PET-OMAD-S (machine-learned potential) gives rhombohedral Ba₂IrCu (#160) (biaxial ε∥ = -1.5%, (0001) plane) a volume of 34 Å³ per atom.

hybrid DFT (HSE06) predicts that wurtzite-derived Mg₂PN₃ (ε_biax = +2% in the (100) plane, all other strains zero) has a calculated smallest direct gap of 5.655 eV.

DFT (r2SCAN) gives rhombohedral Hf₂CCd (#160) (cell parameters taken from Hf₂CSn) a mean distance to the nearest neighbour of 2.466 Å and a mean distance from the Cd site to its 13 nearest neighbours of 3.242 Å.

DFT (r2SCAN) gives orthorhombic LaTi₂Pd₂ (#69) a volume of 21 Å³ per atom.

DFT (r2SCAN) predicts that rhombohedral InSnSb₂ (#166) has a lattice constant a of 4.311 Å, a lattice constant c of 21.29 Å, a density of 6.936 g/cm³ and a mean distance to the nearest neighbour of 3.056 Å.

DFT (r2SCAN) gives PbSi3C3Sn (Pm) (+1% biaxial strain in the (001) plane) a lowest optical phonon at the zone centre (negative if imaginary) of 71.99 cm⁻¹.

r2SCAN+rVV10 predicts that Mn3Co4Zn (R-3m) has a density of states within about 0.2 eV of the Fermi level of 0.917 states/eV per atom, a spin polarisation near the Fermi level of 4.46 % and a largest spin moment on one atom of 3.118 μB.

DFT-LDA gives trigonal Hf₂NbSe₂Te₄ (#156) (remark: doubtful: it includes the strain energy of another functional's geometry) an energy of formation of -0.8 eV per atom.

DFT (r2SCAN) predicts that monoclinic Hg₃NI₃ (#6) has a volume of 32 Å³ per atom.

WC predicts that SrMg2Ag3 (P6/mmm) has a density of states within about 0.4 eV of the Fermi level of 0.451 states/eV per atom.

DFT (r2SCAN) predicts that orthorhombic VCo₅ (#65) (remark: doubtful) has a net moment of 1.1 μB per atom.

DFT (r2SCAN) predicts that cubic KLiO (#216) has a calculated band gap of 2.9 eV.